Simulation summary

PbTe [P63/mmc], +0.8% uniaxial strain along [11-20]
functional: SevenNet-l3i5 (machine-learned potential)
softest optical mode frequency at q = 0 (negative if unstable): 20.96 cm⁻¹

monoclinic Ca6O2Se3 [C2/m]
functional: PET-MAD-S 1.6 (machine-learned potential)
volume per atom: 22.6 Å³/atom

tetragonal FeGeMn2 [P4/mmm]
functional: LDA
average DOS within approximately ±0.2 eV of the Fermi level: 0.805 states/eV per atom
average band velocity magnitude at E_F: 2.204 10⁵ m/s
spin polarization around the Fermi energy: 28.75 %
maximum site-projected spin moment: 1.855 μ_B

monoclinic Cl2H2K3NaO2 [Pm]
functional: LDA
volume per atom: 17.8 Å³/atom

trigonal HfO8P2Sr [P-3m1]
functional: r2SCAN
electron effective mass m*: 0.72 m_e

monoclinic In2SSe [Cm]
functional: r2SCAN+D3(BJ)
maximum first-shell Se–neighbour separation r_max: 2.676 Å

rhombohedral Br6PbPd [R-3m]
functional: GW (G0W0 from r2SCAN)
calculated direct gap E_g,dir: 1.790 eV

trigonal FIrS [P3m1], at 6 GPa
functional: HSE06+D3
softest optical mode frequency at q = 0 (negative if unstable): 283.9 cm⁻¹